formula & symmetry & system & method & result \\
\hline
Hg4ZnSe5 & R3m & +1% biaxial strain in the (0001) plane & BLYP & computed energy band gap 0.0 eV \\
trigonal ordered Si$_{1.5}$Ge$_{0.5}$C & #156 & - & PBEsol & lattice constant a 3.181 Å; c-axis length 8.783 Å; mass density 3.902 g/cc; mean distance to the closest neighbouring atom 1.974 Å; smallest first-neighbour distance of germanium 2.330 Å; longest Ge bond length in the first coordination shell 2.414 Å \\